orthorhombic MnYKO₄ (Pbcm, No. 57) was studied in r2SCAN, where its bulk modulus K equals 103 GPa.
Within PBEsol, orthorhombic InNiNd₂ (Cmcm, No. 63) is found to have a bulk modulus K of 54 GPa.
Within r2SCAN, rhombohedral BeK₄P₂ (R-3m, No. 166) is found to have a bulk modulus K of 19 GPa.
orthorhombic Si₂ON₂ (Ima2, No. 46) was studied in r2SCAN, where its bulk modulus K equals 159 GPa.
Cs13NaMgGe16 (P21/c) was studied in r2SCAN, where its bulk modulus K equals 13 GPa.
monoclinic Sn₂Zn₂As₃N (C2, No. 5) was studied in r2SCAN, where its bulk modulus K equals 75 GPa.
Tl2Mg5Te8 (I-4m2) was studied in r²SCAN+rVV10, where its bulk modulus K equals 30 GPa.
monoclinic BeNa₂SiSe₄ (C2/c, No. 15) was studied in r2SCAN, where its bulk modulus K equals 27 GPa.
Within r²SCAN+rVV10, InGaSbAs (P3m1) is found to have a bulk modulus K of 57 GPa.
monoclinic NaSiSe₂ (P2/c, No. 13) was studied in r2SCAN, where its bulk modulus K equals 23 GPa.
cubic In₅Cu₃As₂Se₆ (I-43m, No. 217) was studied in r²SCAN+rVV10, where its bulk modulus K equals 62 GPa.
monoclinic SnPO₄ (P2₁/c, No. 14) was studied in r2SCAN, where its bulk modulus K equals 53 GPa.
Within r²SCAN+U, rhombohedral BaVB₂O₆ (R-3, No. 148) is found to have a bulk modulus K of 107 GPa.
monoclinic W₂BaO₆ (C2/m, No. 12) was studied in r²SCAN+U, where its bulk modulus K equals 91 GPa.
Within LDA, La3RuPt2In3 (P-62m) is found to have a bulk modulus K of 105 GPa.
Within r2SCAN, tetragonal In₄ZnAs₄Te (I-4, No. 82) is found to have a bulk modulus K of 54 GPa.
Within r2SCAN, ZrTiNi6 (P63/mmc) is found to have a bulk modulus K of 199 GPa.
orthorhombic SbAs₃O₆ (P2₁2₁2₁, No. 19) was studied in r²SCAN+rVV10, where its bulk modulus K equals 28 GPa.
Within r2SCAN, Sr3LaAl8 (R3m) is found to have a bulk modulus K of 56 GPa.
hexagonal Ti₂Ge₂N (P6₃/mmc, No. 194) was studied in PBEsol, where its bulk modulus K equals 153 GPa.
Within r²SCAN+rVV10, CsNa2As (Pmmn) is found to have a bulk modulus K of 15 GPa.
cubic Co₄Nb₃TiGe₄ (P-43m, No. 215) was studied in r2SCAN, where its bulk modulus K equals 185 GPa.
Within r2SCAN, triclinic Rh₆Pd₃₀Te₂₃ (P1, No. 1) is found to have a bulk modulus K of 87 GPa.
monoclinic AlMnSm₂O₆ (P2₁/c, No. 14) was studied in r²SCAN+U, where its bulk modulus K equals 177 GPa.
TaPd24Cu2Zn10Al11 (P-3m1) was studied in r2SCAN, where its bulk modulus K equals 166 GPa.
CsTh3N4 (R-3m) was studied in r²SCAN+rVV10, where its bulk modulus K equals 109 GPa.
Within r2SCAN, rhombohedral Be₁₇Ta₂ (R-3m, No. 166) is found to have a bulk modulus K of 148 GPa.
cubic MgCa₃Se₄ (Pm-3m, No. 221) was studied in r²SCAN+rVV10, where its bulk modulus K equals 56 GPa.
cubic AlOsFeV (F-43m, No. 216) was studied in r2SCAN, where its bulk modulus K equals 261 GPa.
Within r2SCAN, La3BN (Pnma) is found to have a bulk modulus K of 61 GPa.
rhombohedral InScS₂ (R-3m, No. 166) was studied in r2SCAN, where its bulk modulus K equals 53 GPa.
Within r2SCAN, trigonal AgTi₂O (P-3m1, No. 164) is found to have a bulk modulus K of 153 GPa.